Calculated properties

DFT-r2SCAN predicts that Er2Pd3In in P-3m1, trigonal has an average volume per atom of 19 Å³ per atom.